Computed values

KrF2 (I4/mmm, No. 139), pressurized to 4 GPa by rVV10 → volume 15.7 Å³/atom
C20H8N2S4 (P21, No. 4), pressurized to 6 GPa by PET-OMAD-S+D3(BJ) (machine-learned potential) → lowest optical phonon at the zone centre (negative if imaginary) 31.74 cm⁻¹
SrPd2O6 (P-31m) by PET-OMat-S (machine-learned potential) → lowest optical phonon at the zone centre (negative if imaginary) 110.6 cm⁻¹
HfCo5 (F-43m, No. 216) by r²SCAN → density of states within about 0.2 eV of the Fermi level 1.097 states/eV per atom, spin polarisation near the Fermi level -61.27 %, shear modulus (Hill average) 67.79 GPa, Young's modulus (Hill average) 181.1 GPa, elastic constant C11 234.4 GPa, elastic constant C12 158.0 GPa
ordered Mg0.5Cd0.5H2F4 (F222, No. 22) by GGA-PBEsol → formation energy -2.15 eV/atom
W4Pd5Pt3 (C2, No. 5) by PET-OMat-S (machine-learned potential) → formation energy -0.21 eV/atom
Ba2AlSiP (P21/m) by GGA-PBEsol → volume 31.3 Å³/atom
Na2AuGaF6 (C2/m, No. 12), -0.5% isotropic strain within the (100) plane by HSE → calculated smallest direct gap 4.723 eV, energy relative to the unstrained cell 0.270 meV/atom, mean in-plane stress, positive in tension -0.263 GPa
MnAlPb (P4/nmm, No. 129), lattice parameters set to MnAlGe values by GGA-PBEsol (remark: doubtful) → magnetocrystalline anisotropy (positive for an easy axis) 0.194 meV/atom, magnetocrystalline anisotropy per volume (positive for an easy axis) 2.166 MJ/m³
Zr5GaCd2 (I4/mcm, No. 140) by GGA-PBEsol → calculated band gap 0.00 eV
CuGa3 (Cmmm) by GGA-PBEsol → density of states within about 0.2 eV of the Fermi level 0.366 states/eV per atom, mean Fermi velocity 11.47 10⁵ m/s
Fe2CoGe (P4/mmm, No. 123) by GGA-PBEsol → density of states within about 0.2 eV of the Fermi level 0.878 states/eV per atom, mean Fermi velocity 1.863 10⁵ m/s, spin polarisation near the Fermi level -60.93 %, elastic constant C11 236.5 GPa, elastic constant C12 240.5 GPa, elastic constant C13 160.9 GPa